Simulation summary

Q: What does r2SCAN+U shifted to the HSE06 gap give for Ca2NiRhO6 (P21/c)?
A: The refractive index at 589 nm for light polarized along b is 2.60, the RI at 589 nm (almost normal to the bc plane) is 2.95 and the n at 589 nm along the indicatrix axis 4° from the crystallographic c axis is 2.91.

Task: estimate the r2SCAN+rVV10 shifted to the HSE06 gap result for V3WSe8 (Cm).
Answer: refractive index n at 589 nm for polarisation normal to (100) 3.54, RI at 589 nm (along c) 3.90 and refractive index at 589 nm for light polarized along b 4.24

Q: What does r2SCAN+rVV10 shifted to the HSE06 gap give for C3H12B5NO10 (P-1, triclinic)?
A: The refractive index n at 45° from [100] (λ = 589 nm) is 1.52, the n at 589 nm along the indicatrix axis 26° from the crystallographic c axis is 1.54 and the principal refractive index at 589 nm (29° from b) is 1.56.

Q: What does r2SCAN+rVV10 shifted to the HSE06 gap give for C12H12N4NiO4 (Fddd, orthorhombic)?
A: The refractive index na at 589 nm is 1.67, the refractive index at 589 nm for light polarized along b is 1.72 and the RI at 589 nm (along c) is 1.91.

Task: estimate the r2SCAN shifted to the HSE06 gap result for Cs3AsO4 (Pnma).
Answer: refractive index na at 589 nm 1.70, refractive index at 589 nm for light polarized along b 1.69 and RI at 589 nm (along c) 1.70

Task: estimate the r2SCAN+rVV10 shifted to the HSE06 gap result for LiTlReCl6 (P-31c, trigonal).
Answer: refractive index perpendicular to the c axis at 589 nm 2.00 and RI at 589 nm (along c) 2.05

Q: What does r2SCAN+U shifted to the HSE06 gap give for Nd3Ti4O12 (Pnma)?
A: The refractive index na at 589 nm is 1.04, the refractive index at 589 nm for light polarized along b is 2.33 and the RI at 589 nm (along c) is 2.25.

Q: What does r2SCAN shifted to the HSE06 gap give for RaGd2PtO5 (P4/mbm, tetragonal)?
A: The refractive index perpendicular to the c axis at 589 nm is 2.26 and the RI at 589 nm (along c) is 2.32.